compound  space group  case  theory  remark  result
clean rutile TiO2 (110) surface  -  ordered monolayer of the thiol C10H5F17S (R-SH → RS* + H*, R = 1H,1H,2H,2H-perfluorodecyl, H* on a surface anion), 1-molecule cell, 2.61 molecules/nm²  BEEF-vdW on rev-vdW-DF2 geometries  this kind of calculation missed its lab check; sensitive to the slab's thickness; such changes were mostly too negative  ΔΦ (vacuum level shift, no band bending) 0.30 eV
(10-10)-oriented AlN whose outermost Al atoms each carry one OH and whose outermost N atoms each carry one H  -  Al atom (bonded to 3 C, and to O of the surface) of intact adsorbed AlMe3, at a coverage of 1.08/nm²  r²SCAN ΔSCF on r²SCAN+rVV10 geometries  not checked against measurements; the surface is metastable, as it has a lower form  Al 2p3/2 binding energy shift relative to Al bonded to 3 C in gas-phase trimethylaluminum -2.43 eV; initial-state contribution to the Al 2p3/2 core-level binding-energy shift relative to Al bonded to 3 C in gaseous AlMe3 -1.27 eV; final-state (screening) contribution to the Al 2p3/2 core-level shift relative to Al bonded to 3 C in gaseous AlMe3 -1.16 eV
AlSb:Mg (F-43m, N_Mg = 5.4×10²⁰ cm⁻³, 3.12% of Al sites)  -  neutral dopants in a periodic supercell, lattice constants fixed at the undoped r2SCAN+rVV10 values, without SOC  TASK on r²SCAN geometries  not checked against measurements  free-hole-to-acceptor ratio p/NA 1
the reaction Ru(tmm)(CO)3* → Ru(CH2C(CH)CH2)(CO)3* + H* on Al-terminated RuAl(100) precovered with 6.2 CH3 per nm²  -  1.61 nm² cell, tmm: trimethylenemethane  rev-vdW-DF2  the barrier may be too high, as the path starts above the reactants' lowest state; the barrier may be too low, as DFT didn't follow the whole path  r(C···H) of the scissile bond in the transition structure 1.75 Å; imaginary frequency of the transition state (magnitude, rigid slab) 790 cm⁻¹; net Bader charge on the adsorbate in the activated complex -1.35 e; zero-point vibrational energy correction to the forward reaction barrier -0.22 eV
the gas-phase dissociative ionization e⁻ + TeH(NEt2) → Te(NEt2) + H⁺ + 2 e⁻  -  -  CCSD(T)//ωB97X-D3(BJ)  not checked against measurements  thermodynamic energy threshold E_thr at 0 K 16.11 eV
4H-SiC  P63mc  As on Si's site next to Mg on Si's site, 4H polytype, charge 0, spin 1/2, on the quasi-cubic site of Si and the quasi-cubic site of Si, about C1 symmetry, nucleus: Si with 4 C at 1.87 to 1.89 Å, 1.87 Å from the atom with the most spin  PBEsol on HSE06 geometries  -  integrated spin magnetization in the atom's Voronoi volume 0.010 electrons
wurtzite-type ZnO with cobalt substituted on 16.7% of the cation sites  -  zero pressure, one Zn40Co8O48 SQS, single-domain state  hybrid DFT (HSE06)  not checked against measurements; an electronic state is unsure  piezoelectric coefficient e33 1.11 C/m²; piezoelectric coefficient e31 -0.53 C/m²; piezoelectric coefficient e15 -0.41 C/m²; thin-film piezoelectric stress constant e31,f (clamped) -1.08 C/m²
cubic aluminum  Fm-3m, #225  Ti_Al at the 60° 1/2⟨110⟩ dislocation, b = 1/2⟨110⟩, line direction ⟨110⟩, slip plane (111), defect spacing of 8.5 Å along the line  r²SCAN on PBEsol geometries  this method missed its lab check; only the best place tried, as it's hardly bound or is repelled  binding energy to the dislocation (positive = attractive) 0.01 eV
polar Pca2₁ phase of Hf0.5Zr0.5O2 with 12.5 cat.% Ta and N on 6.25% of anion sites  -  fully relaxed, one Hf14Zr14Ta4O60N4 special quasirandom structure (SQS), single-domain, x_1 along the long axis and x_3 along P, with P referenced to fluorite  DFT (r2SCAN)  not checked against measurements  piezoelectric coefficient e33 -1.21 C/m²; piezoelectric coefficient e31 -2.27 C/m²; piezoelectric coefficient e32 -1.74 C/m²; piezoelectric coefficient e15 -0.41 C/m²; piezoelectric coefficient e24 0.73 C/m²
bare Mo(110) slab  -  surface Mo atom (bonded to 10 Mo, and to C and Al of the adsorbate; 0.1 Å above the adsorbate-free surface's top heavy atom) beside intact adsorbed AlHMe2, at a coverage of 0.89/nm²  r²SCAN ΔSCF on r²SCAN+rVV10 geometries  its lab check passed, but had no case like this; partly dissociated, with a bond stretched by over 18%; at best metastable, as a reacted form is lower  Mo 3d5/2 core-level binding energy relative to EF (calibrated against one experimental peak) 227.65 eV; Mo 3d5/2 binding energy shift relative to the substrate peak -0.25 eV; initial-state component of the Mo 3d5/2 binding energy shift with respect to the substrate line -0.18 eV; final-state contribution to the Mo 3d5/2 core-level shift relative to the substrate peak -0.07 eV
Si–O bond cleavage in Si(CH2CH2CF3)(CH3)2-OSiH3 (silylated oxide or low-k film cluster model) by OH⁻ in aqueous solution  -  3 additional explicit water molecules, 1 M etchant, associative mechanism  ωB97M-V/C-PCM//B3LYP-D4  this method missed its lab check; the change with temperature is unreliable  common logarithm of the transition-state theory (TST) rate per bond per second in 1 molar etchant at 80 °C 1.0
the reaction CH2CHCH* → CH2CH* + CH* on N/Ti-terminated TiN(100)  -  -  harmonic transition-state theory on rev-vdW-DF2  this method missed its lab check on barriers  log10 of the rate constant of the forward reaction in s⁻¹ at 200 °C -4.8; log10 of the rate constant of the forward reaction in s⁻¹ at 300 °C -1.8; log10 of the rate constant of the forward reaction in s⁻¹ at 400 °C 0.4; log10(k_rev/s⁻¹) at 300 °C, per site at unit coverages 7.5
gaseous C6F12O  -  name: perfluoro(2-methyl-3-pentanone)  binary-encounter-Bethe (BEB) theory on G0W0 levels//ωB97X-D3(BJ)  not checked against measurements  total electron-impact ionization cross section Q_ion(12 eV) 0.00108 Å²; total electron-impact ionization cross section Q_ion(15 eV) 0.193 Å²; total electron-impact ionization cross section Q_ion(20 eV) 2.23 Å²; total electron-impact ionization cross section Q_ion(30 eV) 8.96 Å²; total electron-impact ionization cross section Q_ion(50 eV) 17.3 Å²; total electron-impact ionization cross section Q_ion(70 eV) 21.1 Å²
In-Ga-Zn oxide (amorphous, 1:4:1 metal atomic ratio)  -  Ga atom (with a share of the trapped electrons; neighbours O at 1.86, 1.92 and 1.99 Å; nearest metal Ga at 2.47 Å; 1.73 Å from the defect) at an O vacancy (charge 0; the missing O was bonded to 3 Ga; nearest metals Ga at 1.5 Å, Ga at 1.7 Å, Ga at 2.5 Å, Ga at 3.3 Å and Ga at 3.5 Å)  DFT (r2SCAN)  such values missed their lab check; a learned potential made the glass; the sign means little, as η is near 1  ⁷¹Ga quadrupole coupling C_Q (eQV_zz/h) -26.4 MHz; η (EFG) 0.91
monoclinic zirconia  -  arsenic at the oxygen position (AsO), O sublattice position coordinated by 3 Zr atoms, mean separation 2.09 Å, total spin magnetization 1 μB (charge state +6), 0 μB (charge state +5), metastable state of the +6 defect  HISS  it has rearranged away from the named sites; one charge is never the lowest (negative U); an unsure charge correction  generalised configuration coordinate offset ΔQ between the +6 and +5 charge states 2.46 amu^½ Å; max. atomic displacement, +6/+5 0.18 Å
SiO2(101) (α-cristobalite, 4.9 single silanols/nm²)  -  loss peak (mostly the O-H stretch of OH bonded to Zr; the higher in wavenumber of 2 such) in the infrared difference spectrum (after less before, reacting groups only, field normal to the surface, 20 cm-1 line width) of the step Zr-O-H* + HfCl4 → Zr-O-HfCl3* + HCl (earlier: ZrCl4 binds at O-H and loses Cl as HCl, then H2O replaces the grafted group's Cl with OH, releasing HCl (three times)), slab model with a cell area of 1.6 nm²  r²SCAN+rVV10  such values missed their lab check in r2SCAN+rVV10; the product may have lower forms  harmonic frequency 3917 cm⁻¹
Al2O3 on Si(001) with an interfacial SiO2 layer  -  Si dangling bond (backed by three Si) (charge 0; spin moment 1 μB; 0.5 Å into the Si from the Si/SiO2 interface at the channel's upper face; nearest its centre are Si at 0.0 Å, Si at 2.4 Å and Si at 2.4 Å) in a stack  PBEsol on HSE06 geometries  atoms' shifts narrowly missed their lab check; one small model of the interface  defect-induced initial-state O 1s core-level shift for one atom 4.2 Å from the defect center -0.01 eV
elementary step Al(CH3CH(CH2)CH3)2* + NiCl2* → Al(CH3CH(CH2)CH3)2Cl* + NiCl* over Ni2Al3(10-11) with Al termination  -  -  harmonic transition-state theory on rev-vdW-DF2  this method missed its lab check on barriers; a lower path, on which other bonds change too, may exist  log10 k_fwd (s⁻¹ per site, unit coverages) at 200 °C 2.7; log10 k_fwd (s⁻¹ per site, unit coverages) at 300 °C 4.5; log10 k_fwd (s⁻¹ per site, unit coverages) at 400 °C 5.8; log10(k_rev/s⁻¹) at 300 °C, per site at unit coverages 4.0
single C atom on free-standing single-layer 1H-WSe2 with a monovacancy in the upper Se plane  -  -  HSE06-D3(BJ) on r²SCAN+rVV10 geometries  r2SCAN+rVV10 missed the one such barrier measured; bonds of the sheet break open; only between two bound sites, not for getting free; partly strain, at r2SCAN+rVV10's lattice constant  barrier to pass through the sheet from where it lands, from above 5.19 eV; activation energy for crossing the sheet upward from its landing site 0.74 eV
H-passivated Si(100)-2×1 (one H on every dimer atom) after an uptake of 3.4 HCl/nm²  -  recoil ejection of Cl from the surface, kick along the outward normal to the Cl atom, which has 1 Cl-Si bond to the surface and is outermost, 1.18 nm² cell at 0 K, one trajectory after a recoil of 4.685 eV, the departing fragment being the kicked atoms with any ligands that hung on them, less any that have broken away  r²SCAN molecular dynamics  -  force pulling the departing fragment back at t = 10.31 fs 2.06 eV/Å; force pulling the departing fragment back at t = 22.53 fs 2.52 eV/Å; force pulling the departing fragment back at t = 37.93 fs 2.62 eV/Å; force pulling the departing fragment back at t = 59.93 fs 2.77 eV/Å; force pulling the departing fragment back at t = 136.93 fs 1.52 eV/Å
reaction ScBr3(g) + SiHCl3(g) → Sc(SiCl3)Br2(g) + HBr(g)  -  -  ωB97M-V//ωB97X-D3(BJ)  not checked against measurements; an atom bridges the metal and another atom in the product  ΔH_rxn at 298 K 145.9 kJ/mol; Gibbs free energy change for the reaction at 100 °C and 1 bar 148.6 kJ/mol; Gibbs free energy change for the reaction at 200 °C and 1 bar 149.9 kJ/mol; Gibbs free energy change for the reaction at 300 °C and 1 bar 151.2 kJ/mol; Gibbs free energy change for the reaction at 400 °C and 1 bar 152.4 kJ/mol
bare m-HfO2(001) surface  -  reacted SiMe3(NHSiMe3) (split into C3H10NSi (on Hf) and C3H9Si (on O)), at a coverage of 0.95/nm²  r²SCAN on r²SCAN+rVV10 geometries  the surface is metastable, as it has a lower form; other products may be lower  change in vacuum level on adsorption (after minus before) -0.70 eV
dication [Ti(H2PO4)(H3PO4)(OH)(H2O)3]²⁺ in water  -  octahedral, singlet, ligand bound by 2 phosphoryl O, protonated at phosphoryl O ×5; ligand, in any protonation state: phosphate  B3LYP-D4/C-PCM with no outer waters  -  maximum harmonic vibrational wavenumber 3800 cm⁻¹
ZB gallium arsenide  -  silicon at the gallium position neighboring an interstitial hydrogen atom (Si_Ga–H_i), most stable geometry for each charge state  hybrid DFT (HSE06)  -  formation energy change ΔE_form of the defect in charge state 0 for a -1.5% hydrostatic change in cell volume -11 meV; formation energy change ΔE_form of the defect in charge state 0 for a +1.5% hydrostatic change in cell volume 9 meV; change in defect formation energy at -2% biaxial strain in the (001) plane, most favorable orientation, charge state 0 -18 meV; change in defect formation energy at +2% biaxial strain in the (001) plane, most favorable orientation, charge state 0 13 meV; E_form(ε = -1%) − E_form(ε = 0), uniaxial σ ∥ [110], q = 0, lowest-energy orientation -8 meV; E_form(ε = +1%) − E_form(ε = 0), uniaxial σ ∥ [110], q = 0, lowest-energy orientation 0 meV